First-principles data

formula  space group  case  method  remark  formation energy [eV]
orthorhombic NbTi3O8  No. 65  neutral vacancy on the Ti sublattice (site 1 of 2), 24-atom cell, from the pure elements  r²SCAN+rVV10  doubtful: it includes the strain energy of another functional's geometry  10.7